ordered TiTa0.5Nb1.5 (space group P-1), (010) surface, slab thickness = 10.7 Å; r²SCAN; average distance from each atom to its closest neighbor 2.704 angstrom; slab thickness d between the centres of the outermost atoms 9.109 angstrom; shortest interatomic distance 2.601 angstrom
AlCu2BSe4 (space group I-4), (100) surface, slab thickness = 13.4 Å; HSE06; average distance from each atom to its closest neighbor 2.170 angstrom; slab thickness d between the centres of the outermost atoms 14.18 angstrom; shortest interatomic distance 1.868 angstrom
In2CoSc3 (space group P4/mmm), (110) surface, slab thickness = 9.0 Å; r²SCAN; average distance from each atom to its closest neighbor 2.869 angstrom; slab thickness d between the centres of the outermost atoms 7.069 angstrom; shortest interatomic distance 2.538 angstrom
AgAu2RhSc4 (space group R-3m), (11-20) surface, slab thickness = 9.4 Å; r²SCAN; average distance from each atom to its closest neighbor 2.741 angstrom; slab thickness d between the centres of the outermost atoms 7.293 angstrom; shortest interatomic distance 2.619 angstrom
Pt8Cr2V (space group Immm), (001) surface, slab thickness = 5.8 Å; r²SCAN; average distance from each atom to its closest neighbor 2.619 angstrom; slab thickness d between the centres of the outermost atoms 3.819 angstrom; shortest interatomic distance 2.549 angstrom
Ag6Au2Sb (space group Immm), (010) surface, slab thickness = 4.3 Å; r²SCAN; average distance from each atom to its closest neighbor 2.824 angstrom; slab thickness d between the centres of the outermost atoms 2.819 angstrom; shortest interatomic distance 2.770 angstrom
Nb6Mo5Pt (space group Immm), (001) surface, 13.5 Å film; r²SCAN; average distance from each atom to its closest neighbor 2.728 angstrom; slab thickness d between the centres of the outermost atoms 11.31 angstrom; shortest interatomic distance 2.663 angstrom
RhKF6 (space group R-3), (11-20) surface, slab thickness = 11.2 Å; r²SCAN; average distance from each atom to its closest neighbor 1.975 angstrom; slab thickness d between the centres of the outermost atoms 10.52 angstrom; shortest interatomic distance 1.833 angstrom